Ca2PtAu [Amm2], +2.4% uniaxial deformation along [100] by r2SCAN+SOC => density of states within about 0.2 eV of the Fermi level 0.353 states/eV per atom, mean Fermi velocity 6.655 10⁵ m/s, uniaxial stress, positive in tension 1.279 GPa
Ru2AlB2 [Cmmm] by DFT-r2SCAN => density of states within about 0.2 eV of the Fermi level 0.312 states/eV per atom
MoPb3S6Se2 [C2/m] by SCAN+rVV10 => density of states within about 0.4 eV of the Fermi level 0.652 states/eV per atom
LiLu2NbO6 [P21/c], -1.6% biaxial strain parallel to (010) by DFT-r2SCAN => energy relative to the unstrained cell 3.168 meV/atom, mean in-plane stress, positive in tension -2.783 GPa
CaGeTe2 [P4/mmm] by DFT-PBEsol => formation energy -0.8 eV per atom
Ga2AlN2P [Imm2] by DFT-r2SCAN => volume 14 Å³ per atom
half-Heusler YNiBi [F-43m], -1% biaxial strain parallel to (001) by DFT-r2SCAN => energy relative to the unstrained cell 3.001 meV/atom, mean in-plane stress, positive in tension -2.120 GPa
PbB2Te4 [I422] by DFT-r2SCAN => formation energy 0.1 eV per atom
Ni7Ge [P-6m2] by DFT-HSE06 => net magnetic moment 0.7 μB per atom
Y2ZrO2 [I4/mmm] by DFT-r2SCAN (remark: without LO-TO splitting) => highest zone-center phonon frequency 570 cm⁻¹
MnCo7 [P-6m2] by DFT-r2SCAN => density of states within about 0.2 eV of the Fermi level 0.856 states/eV per atom, spin polarisation near the Fermi level -67.85 %, largest spin moment on one atom 3.409 μB
Ru2IrO6 [P-3m1], +1.6% biaxial strain in the (0001) plane by DFT-PBEsol => calculated band gap 0.0 eV
GeSn4S2Te3 [I4/mmm] by HSEsol => volume 27 Å³ per atom
CaZnTi4O8 [Amm2] by MACE-MPA-0 (machine-learned potential) (remark: without LO-TO splitting) => highest zone-center phonon frequency 520 cm⁻¹
Y2Ni3ZnGe4 [P-4m2], at 12 GPa by DFT (LDA) => density of states within about 0.2 eV of the Fermi level 0.334 states/eV per atom
SnSi5N8 [I-4] by DFT (LDA) => formation energy -1.0 eV per atom